According to DFT-LDA, MgPo (F-43m, cubic) (remark: doubtful) has a static dielectric constant of 9.4.
At the DFT (PBEsol) level, GaI4Na3 (I4/mmm, tetragonal) shows a static dielectric constant of 12.8.
According to r²SCAN+D3(BJ), F6Li2Zr (P-31m, trigonal) has a static dielectric constant of 8.9.
According to DFT (PBEsol), H4KNa3Pt2 (P-4m2, tetragonal) (remark: doubtful) has a static dielectric constant of 8.9.
At the r2SCAN meta-GGA level, Ga2O3 (Ia-3, cubic) (pressure: 1.5 GPa) shows a static dielectric constant of 12.1. When Ga2O3 (C2/m) at ambient pressure is measured, the static permittivity is 10 (approximate).
At the r2SCAN meta-GGA level, Ge3Lu4O14Si (R-3m, rhombohedral) shows a static dielectric constant of 18.8.
At the DFT (PBEsol) level, CdMg3S4 (Pmm2, orthorhombic) shows a static dielectric constant of 7.3.
According to r²SCAN+D3(BJ), AsCdCs (C2/m, monoclinic) (remark: doubtful) has a static dielectric constant of 12.1.